Q: What does r²SCAN give for an In atom (bonded to 6 O; 2.78 Å from the defect) at interstitial H (charge +1; as a hydroxyl; nearest metals In at 2.5 Å, In at 2.6 Å, In at 2.7 Å, In at 2.8 Å and In at 3.2 Å) in amorphous In-Zn-O with In:Zn = 5:1 (remark: such values missed their lab check, which had only other elements; a learned potential made the glass)?
A: The ¹¹⁵In quadrupolar coupling constant C_Q is 133 MHz and the asymmetry parameter of the nuclear quadrupole interaction is 0.12.